Simulation summary

Ca2SnGe2 (P4/mbm), (201) surface by r2SCAN => surface energy σ 0.65 J/m²
SrAl4O7 (C2/c), (100) surface by r2SCAN+rVV10 (remark: perhaps lowered by a distortion) => surface energy σ 1.36 J/m²
Fe4Co5(310) surface (I4/mmm) by r2SCAN => surface energy σ 2.88 J/m²
AgCuZnGeTe4(110) surface (I-4) by r2SCAN+rVV10 => surface energy σ 0.49 J/m²
Re2N(0001) surface (P63/mmc) by r2SCAN => surface energy σ 1.18 J/m²
Ho6ErS8(100) surface (Fm-3m) by r2SCAN => surface energy σ 0.71 J/m²
Ta2Ni3S8 (Pbam), (120) surface, no spin by r2SCAN (remark: may be polar) => surface energy σ 0.28 J/m²
MgCoNi(101) surface (Imma) by r2SCAN => surface energy σ 1.83 J/m²
AlSb (F-43m), (331) surface by r2SCAN (remark: may be polar) => surface energy σ 0.86 J/m²
Ni7Zn2Ga3 (Fmmm), (111) surface, no spin by r2SCAN => surface energy σ 1.82 J/m²
Fe12As5(10-14) surface (R32) by r2SCAN+rVV10 => surface energy σ 1.44 J/m²
HfBe2(10-11) surface (P6/mmm) by PBEsol => surface energy σ 2.13 J/m²
Cu2GaBSe4 (I-4), (110) surface by r2SCAN => surface energy σ 0.37 J/m²
Bi2TeSe2(201) surface (Pnma) by r2SCAN+rVV10 => surface energy σ 0.32 J/m²
Zr4N (Cmce), (110) surface by r2SCAN => surface energy σ 2.06 J/m²
Ag3Hg2In3Te8(110) surface (P-4) by r2SCAN+rVV10 => surface energy σ 0.36 J/m²
Ca2Cu3SbO6(11-26) surface (R-3c) by r2SCAN => surface energy σ 1.07 J/m²
AlI3Cl4(011) surface (Pmn21) by r2SCAN+rVV10 => surface energy σ 0.11 J/m²
Na6ScTa3Si6O24 (P1), (01-2) surface by r2SCAN (remark: may be polar) => surface energy σ 1.26 J/m²
AgCuAl2Te4 (I-4), (102) surface by r2SCAN => surface energy σ 0.39 J/m²
Ta2Ru (I4/mmm), (105) surface by PBEsol => surface energy σ 2.81 J/m²
Fe7C3(10-11) surface (P63mc) by r2SCAN => surface energy σ 2.15 J/m²
Ba2Ag3InSn4(102) surface (P-4m2) by r2SCAN => surface energy σ 0.60 J/m²
ZrSe3(001) surface (P21/m) by r2SCAN+rVV10 => surface energy σ 0.17 J/m²